Calculated properties

## Sc6SnAs2S3 (C2/m, monoclinic)
r²SCAN results
R(450 nm): 35 %
R(550 nm): 38 %
R(633 nm): 39 %
R(650 nm): 38 %

## Au8In2Al3 (Cmmm, orthorhombic)
r²SCAN results
R(450 nm): 78 %
R(550 nm): 78 %
R(633 nm): 80 %
R(650 nm): 80 %

## TiPdCu4 (F-43m, cubic)
r²SCAN results
R(450 nm): 53 %
R(550 nm): 58 %
R(633 nm): 51 %
R(650 nm): 51 %

## Mg2InN (Cmcm, orthorhombic)
r²SCAN results
R(450 nm): 61 %
R(550 nm): 59 %
R(633 nm): 59 %
R(650 nm): 59 %